Calculated properties

## tetragonal Hf1 S1 Si1 (P4/nmm)
r2SCAN meta-GGA results
ΔE$_f$: -1.26 eV atom⁻¹